Computed values

## h-boron nitride, magnesium–silicon complex (Mg_B–Si_B), at the measured lattice, charge 0
r²SCAN results
remark: such values missed their lab check, which had only other elements
initial-state B 1s binding-energy shift from the perfect crystal (one atom 2.2 Å from the defect's centre): -0.57 eV
initial-state B 1s binding-energy shift from the perfect crystal (one atom 2.3 Å from the defect's centre): -0.87 eV
initial-state B 1s binding-energy shift from the perfect crystal (mean over 2 atoms 3.3 Å from the defect's centre, the lower in value of 2 sorts there): 0.15 eV
initial-state B 1s binding-energy shift from the perfect crystal (one atom 3.3 Å from the defect's centre, the higher in value of 2 sorts there): 0.92 eV
initial-state B 1s binding-energy shift from the perfect crystal (mean over 2 atoms 3.4 Å from the defect's centre, the lower in value of 2 sorts there): -0.98 eV
initial-state B 1s binding-energy shift from the perfect crystal (one atom 3.4 Å from the defect's centre, the higher in value of 2 sorts there): 0.54 eV

## amorphous ternary oxide containing indium and zinc in a mole ratio of 1 to 3, O atom (bonded to 2 In and 1 Zn; to 2 In and 2 Zn without the defect; 2.85 Å from the defect) at interstitial H (charge -1; as H on metal; nearest metals Zn at 1.6 Å, In at 1.9 Å, Zn at 2.4 Å, Zn at 3.1 Å and Zn at 3.4 Å)
r²SCAN results
remark: such values missed their lab check; a learned potential made the glass; usually not the lowest form at this charge
quadrupole coupling C_Q of ¹⁷O: 3.11 MHz
field-gradient asymmetry η: 0.26

## H2 adsorbed on Al-terminated RuAl(100) precovered with 5.6 I per nm², 1.07 nm² cell
optB88-vdW//rev-vdW-DF2 results
remark: the same calculation in rev-vdW-DF2 missed its lab check on clean surfaces; a stray imaginary mode, so a lower structure may lie near
adsorption energy (negative if bound): -0.09 eV
change in adsorption energy from the clean surface (positive if weaker): -0.03 eV

## amorphous In-Ga oxide (In:Ga = 3:1), Ga atom (bonded to 4 O at 1.82 to 1.92 Å), defect-free, quenched sample 5
r²SCAN results
remark: such values missed their lab check; a learned potential made the glass
quadrupole coupling C_Q of ⁷¹Ga: 21.7 MHz
field-gradient asymmetry η: 0.39